Calculated properties

r²SCAN gives Zr<sub>12</sub>Sn<sub>2</sub>TcSiO<sub>32</sub> in #1 a crystallographic density D<sub>x</sub> of 5.88 g/cm³, a decomposition energy (negative if stable) of 73 meV/atom and a cohesive energy of 6.95 eV atom⁻¹.

r²SCAN gives SrIr<sub>2</sub>SiAs in #123 a compression modulus of 100 GPa.

GGA-PBEsol predicts that rock-salt TaC has a formation energy of -0.68 eV atom⁻¹. In the lab, it shows a formation enthalpy of -34 kcal/mol, or -0.737 eV/atom (cubic face-centered).

r²SCAN predicts that Ga<sub>27</sub>As<sub>26</sub>N in #1 has a net magnetization of 0.00 μ_B/atom.

r2SCAN+rVV10 gives As<sub>2</sub>SeS<sub>2</sub> in #12 a net magnetization of 0.00 μ_B/atom.

HSE06+D3 gives (NO<sub>2</sub>)<sub>8</sub>(PClF<sub>5</sub>)(PF<sub>6</sub>)<sub>7</sub> in #38 a volume per atom of 12.8 Å³ per atom.

r2SCAN+rVV10 gives a (001)-oriented surface of Cu<sub>2</sub>MgSnTe<sub>4</sub> in #121 a surface energy per unit area of 0.41 J m⁻².

r²SCAN gives Cd2SnGeN4 in Pmn21 a compression modulus of 145 GPa.

r²SCAN predicts that the (0001) surface of Li7Pt2Bi3 in P-3m1 has a r2SCAN energy change on adsorption of H<sub>2</sub> without dissociation of -0.19 eV.

r²SCAN gives LuMg<sub>2</sub> in #129 a volume per atom of 24.7 Å³ per atom.

r2SCAN+rVV10 gives Ba2Sc2SnSb in P4/nmm a calculated band gap E<sub>g</sub> of 0.00 eV.

r2SCAN+U+rVV10 gives Y<sub>3</sub>CuO<sub>6</sub> in #2 a net magnetization of 0.00 μ_B/atom.

r²SCAN predicts that Ti<sub>9</sub>Ta<sub>3</sub>Sn<sub>3</sub>C<sub>8</sub>As<sub>3</sub> in #6 has a net magnetization of 0.00 μ_B/atom.

r²SCAN predicts that Re<sub>23</sub>OsAl<sub>24</sub>Si<sub>24</sub> in #38 has a volume per atom of 13.5 Å³ per atom.

r²SCAN predicts that Mg<sub>3</sub>Pt<sub>17</sub>Ga<sub>4</sub> in #139 has a compression modulus of 213 GPa.

HSE gives a neutral O vacancy (V<sub>O</sub>) in Y<sub>2</sub>Mn<sub>2</sub>O<sub>7</sub> in #227 a total magnetic moment change ΔM upon vacancy formation of 2 Bohr magnetons.

r²SCAN gives SrY<sub>2</sub>O<sub>4</sub> in #160 a hole self-trapping energy of 0.59 eV and a single-particle level of the hole polaron measured from the VBM of 1.61 eV.

r²SCAN predicts that La<sub>2</sub>NiHfO<sub>6</sub> in #14 has a formation energy of -3.26 eV atom⁻¹.

r²SCAN predicts that PaTa<sub>2</sub> in #139 has a compression modulus of 138 GPa.

r²SCAN gives ReGaAl in #107 a maximum local moment m<sub>max</sub> of 0.52 Bohr magnetons, a μ_0M_s of 0.21 T, a magnitude of the spin polarization at the Fermi level of 33 % and a lowest energy among non-FM spin configurations, referenced to FM of 33.2 meV per magnetic atom.

r2SCAN+rVV10 predicts that Ac<sub>2</sub>MgHfTe<sub>6</sub> in #14 has a crystallographic density D<sub>x</sub> of 7.31 g/cm³, a decomposition energy (negative if stable) of 17 meV/atom and a cohesive energy of 4.56 eV atom⁻¹.

DD-r2SCANH with spin-orbit coupling predicts that BeGa2Te4 in I-4 has a calculated band gap E<sub>g</sub> of 1.42 eV.

r2SCAN+rVV10 predicts that BeGeP2 in I-42d has a crystallographic density D<sub>x</sub> of 3.43 g/cm³, a decomposition energy (negative if stable) of -40 meV/atom and a cohesive energy of 4.11 eV atom⁻¹.

r²SCAN gives CsTa3O6 in P63/mcm a calculated band gap E<sub>g</sub> of 0.37 eV.

r²SCAN predicts that CsTaAs<sub>2</sub>O<sub>6</sub> in #8 has a crystallographic density D<sub>x</sub> of 5.13 g/cm³ and a cohesive energy of 5.22 eV atom⁻¹.

r2SCAN+rVV10 gives Cs<sub>2</sub>ZnO<sub>2</sub> in #72 a formation energy of -1.47 eV atom⁻¹.

r²SCAN gives a (101)-oriented surface of GdAl in #57 a surface energy per unit area of 1.20 J m⁻².

r2SCAN+rVV10 gives NaCaAsO<sub>4</sub> in #63 an electron effective mass m* of 0.47 m_0.

r2SCAN+rVV10 predicts that a Cs₂NdCl₅(201) slab in Pnma has a surface energy per unit area of 0.21 J m⁻².

r²SCAN gives Nb<sub>9</sub>Sn<sub>4</sub>C<sub>6</sub> in #166 a net magnetization of 0.00 μ_B/atom.

r²SCAN gives maleevite (BaSi<sub>2</sub>B<sub>2</sub>O<sub>8</sub>) a net magnetization of 0.00 μ_B/atom.

r2SCAN+rVV10 gives MgTe2O5 in Pbcn a compression modulus of 69 GPa.